formula	symmetry	system	measured	theory	remark	result
Ba4TiSn2RuO12	R-3m	-	-	DFT-PBEsol	doubtful	electron effective mass 3.37 m₀
Mo3Ir2Ni	P-6m2	-	-	vdW-DF-cx	-	electronic DOS in a window of about ±0.2 eV centered on the Fermi energy 0.901 states/eV per atom
InPF6	R-3	-	-	mBEEF	-	electron effective mass 0.77 m₀
Ru2Co3Ni	Pm	-	-	optPBE-vdW	-	electronic DOS in a window of about ±0.4 eV centered on the Fermi energy 1.331 states/eV per atom; spin polarization near the Fermi level -14.31 %; highest spin moment of any atom 1.654 μ_B
Mn2Rh3Sb	P-3m1	-1.5% biaxial strain in the (0001) plane	-	DFT-PBEsol	doubtful	total energy per atom referenced to zero strain 7.626 meV/atom
ZrCu4Cd	F-43m	on the lattice of ZrCu4Zn	-	DFT-r2SCAN	-	electronic DOS in a window of about ±0.2 eV centered on the Fermi energy 0.192 states/eV per atom; isotropic shear modulus μ (Hill approximation) 82.06 GPa; E_VRH 213.9 GPa; elastic stiffness constant C11 269.0 GPa; elastic stiffness constant C12 138.0 GPa; elastic stiffness constant C44 95.39 GPa
RbUF6	R-3	-	-	DFT-HSE06	-	highest spin moment of any atom 1.075 μ_B
In2Sn	Fm-3m	on the lattice of In2Pb	-	DFT-r2SCAN	-	mean nearest-neighbour distance 3.171 angstrom; mean bond length between the Sn site and its 8 nearest neighbours 3.171 angstrom
C6H6N4O2	P-1	at 6 GPa	-	DFT (LDA)	-	calculated smallest valence-to-conduction band gap at the same k-point 2.069 eV
ordered In0.25Ga0.75P0.25Sb0.75	Amm2	-	-	PBE0	doubtful	optical extinction coefficient at a wavelength of 589 nm 0.258
ordered Mg0.5Cd0.25Zn0.25S	Cm	at 6 GPa	-	DFT-r2SCAN	-	calculated bandgap 2.92 eV
Mg2AlBiO6	R3	-	-	SCAN+rVV10	-	volume 10.5 A^3/atom
face-centered cubic Ar	-	-	electron mass = 0.5 m_e (solid, from Wannier series of Xe impurity, impurity exciton spectra)	HSE12	-	electron effective mass 0.56 m₀
AgCNS	C2/c	-1.5% uniaxial strain along [100]	-	DFT-HSE06	-	calculated smallest valence-to-conduction band gap at the same k-point 3.830 eV
ordered Bi4Se0.5S2.5	C2/m	-	-	HSE06+D3(BJ)	-	calculated bandgap 0.00 eV
V2RuIrRh8	C2/m	+1.2% shear strain between [100] and [010]	-	SevenNet-0 (machine-learned potential)	-	total energy per atom referenced to zero strain 0.567 meV/atom; shear stress τ 1.079 GPa